First-principles data

4H-SiC, F-on-C substitution, 4H structure, off-center F_C(h) with charge -1, phonon scattering by carriers excluded, direction-averaged by HSE06 (partly with r2SCAN force constants) + T-matrix and Boltzmann transport (remark: the same calculation in r2SCAN missed its lab check on dopants that give free carriers; the defect's scattering is probably a little low; from a small supercell, whose images affect the defect strongly) => phononic thermal conductivity at 300 K with 1 × 10¹⁷ defects per cubic centimeter 469 W/mK, κ_lat(300 K) at a defect concentration of 1×10¹⁸ cm⁻³ 447 W/mK, lattice thermal conductivity at 300 K for a defect concentration of 1 × 10¹⁹ cm⁻³ 340 W/mK, phononic thermal conductivity at 300 K with 1 × 10²⁰ defects per cubic centimeter 172 W/mK
OSG network (SiCOH) of composition Si₃₀C₁₀O₅₅H₃₀ with a third as many CH3 groups as silicon atoms, one H2O molecule, diffusion bottleneck of a single cell, in an Si10O10 ring, centered 2.58 Å from the closest atom of the guest-free glass, closest contact d(H–O) = 1.86 Å by PBE0-D3(BJ) on r2SCAN+rVV10 geometries (remark: not checked against measurements; the glass is a bond-switching model) => activation energy for permeation, from the gas phase to the top of the easiest path through the glass 0.05 eV, diffusion barrier (highest point on the lowest-barrier path through the glass, relative to the lowest-energy site) 0.55 eV
gaseous SnBr2I, name: dibromoiodotin by ωB97M-V//ωB97X-D3(BJ) (remark: not checked against measurements) => VIE 8.80 eV, adiabatic ionisation energy 8.07 eV, EA_adiab 3.97 eV
bare Cu(111), ordered monolayer of the alcohol C8H18O (R-OH → RO* + ½ H2, R = octyl), 4.55 molecules per nm², 1 per cell by r2SCAN+rVV10 on rev-vdW-DF2 geometries (remark: not checked against measurements) => average reaction energy per adsorbate (uncoated surface and gas as reference, negative = favourable) -0.99 eV, surface work function prior to functionalisation 4.96 eV
H-loss channel forming SiH₂Si⁻ in DEA to gaseous Si₂H₃, parent molecule: disilenyl radical by B2GP-PLYP-D3(BJ)//ωB97X-D3(BJ) (remark: not checked against measurements) => thermodynamic threshold (T = 0 K) 0.98 eV
substrate-free 1L 2H-WS₂ with one C adatom by r2SCAN+rVV10 (remark: the same atoms are lower as another defect; not checked against measurements) => formation energy when neutral (from graphite) 5.95 eV
the gas-phase ion-pair formation e⁻ + ReOF3 → ReOF2⁺ + F⁻ + e⁻ by PBE0-D3(BJ)//ωB97X-D3(BJ) (remark: not checked against measurements; a ground state's spin is unsure) => thermodynamic threshold (T = 0 K) 10.41 eV
monoclinic HfO2 (P21/c), Pb on Hf's site by r2SCAN with HSE06 band edges (remark: a further charge may be stable) => q_max (stable charge states) 0.00 e, lowest stable charge state q -2 e
S in place of one Mo atom 4.6 Å below the Mo(100) surface by rev-vdW-DF2 (remark: this method missed its lab check on pure metals) => substitution energy of S for Mo (S referenced to gas-phase H₂S minus H₂, Mo to solid Mo) 1.47 eV
2×1-reconstructed Ge(100) with both atoms of each dimer terminated by one H apiece, reaction Ge-H* + Ge2H6 → Ge-GeH2(GeH3)* + H2, 10 Pa gas pressure, 1.28 nm² cell by transition-state theory on rev-vdW-DF2//r2SCAN+rVV10 (remark: this method missed its lab check on sticking probabilities; a lower path may exist) => Arrhenius activation energy for reaction from the adsorbed state (250 °C) 1.43 eV, log10 k_fwd (k_fwd in s⁻¹, adsorbed reactant) at 250 °C -1.6, log10 of the backward rate constant (s⁻¹) at 250 °C -8.5, log10 of the reaction probability at 250 °C -15.1
aqueous [Ta(C2H3O2)2(OH)3], distorted pentagonal bipyramidal, singlet, ligand bound by 4 carboxyl O; ligand, in any protonation state: acetate by B3LYP-D4/C-PCM with no outer waters => O–H bond length of the H with the most positive partial charge 0.968 Å, ZPE 369.9 kJ mol⁻¹, co-ordination number of the tantalum centre 7
Si-Ge bond breaking by OH⁻(aq) in SiGe modeled as a SiH₂(OH)-GeH₃ cluster, explicit solvation by 3 further H2O, 1 mol dm⁻³ etchant, by an associative mechanism by ωB97M-V/SMD//B3LYP-D4 (remark: this method missed its lab check; in ωB97M-V/SMD it lies below a neighboring minimum, so is no barrier from that side) => ΔG_TS2 relative to the free reactants (Si-Ge breaking, T = 25 °C) -0.8 kJ mol⁻¹
appearance of H⁺ from gaseous InHI₂ under electron impact (co-products: InI₂ + 2 e⁻) by r2SCAN-D4//ωB97X-D3(BJ) (remark: not checked against measurements) => thermodynamic threshold (T = 0 K) 16.17 eV
reaction HfF₂(g) → HfF(g) + F(g) by B2GP-PLYP-D3(BJ)//ωB97X-D3(BJ) (remark: not checked against measurements; the spin-orbit correction may lower a closed shell slightly too much) => bond dissociation energy at 0 K 6.75 eV
unsupported 4-cation-layer Hf₀.₅Zr₀.₅O₂ (001) slab cleaved from the tetragonal P42/nmc phase, clean slab, Hf and Zr on alternating planes, indexed to a 3.6 × 3.6 × 5.2 Å bulk cell by HSE06 on r2SCAN+rVV10 geometries (remark: not checked against measurements; it may have no barrier to the lower form; only metastable; the k-mesh can miss a band edge) => ionization energy averaged over both surfaces 8.34 eV, EA (average of both surfaces) 3.12 eV, calculated energy band gap (counting any surface states) 5.23 eV
amorphous InGaZnO4 of low density (5.53 g/cm³), O atom (bonded to 2 In, 1 Ga and 1 Zn at 1.92 to 2.27 Å), defect-free, quenched sample 5 by HSE06 on r2SCAN geometries (remark: such values missed their lab check; a learned potential made the glass; the sign means little, as η is near 1) => C_Q (e²qQ/h) of ¹⁷O -1.95 MHz